[r2SCAN meta-GGA] monoclinic PtGeSi (P2_1/c) (remark: metallic, and in good metals electrons carry most of the heat): B/G = 3.88, longitudinal sound velocity vL = 4.39 km s⁻¹, sound velocity vT (shear mode) = 1.92 km s⁻¹, average sound velocity = 2.17 km s⁻¹, Debye temperature = 248 K, minimum lattice thermal conductivity κ_min = 0.68 W m-1 K-1
[r2SCAN+rVV10] trigonal ZrTeSe (P3m1): B/G = 1.43, longitudinal sound velocity vL = 3.17 km s⁻¹, sound velocity vT (shear mode) = 1.90 km s⁻¹, average sound velocity = 2.11 km s⁻¹, Debye temperature = 205 K, minimum lattice thermal conductivity κ_min = 0.42 W m-1 K-1
[r2SCAN meta-GGA] LaPd6Bi (P4/mmm) (remark: metallic, and in good metals electrons carry most of the heat): B/G = 3.04, longitudinal sound velocity vL = 4.02 km s⁻¹, sound velocity vT (shear mode) = 1.92 km s⁻¹, average sound velocity = 2.16 km s⁻¹, Debye temperature = 246 K, minimum lattice thermal conductivity κ_min = 0.64 W m-1 K-1
[r2SCAN meta-GGA] tetragonal BaNiIn3 (I4mm) (remark: metallic, and in good metals electrons carry most of the heat): B/G = 2.13, longitudinal sound velocity vL = 3.54 km s⁻¹, sound velocity vT (shear mode) = 1.90 km s⁻¹, average sound velocity = 2.13 km s⁻¹, Debye temperature = 214 K, minimum lattice thermal conductivity κ_min = 0.47 W m-1 K-1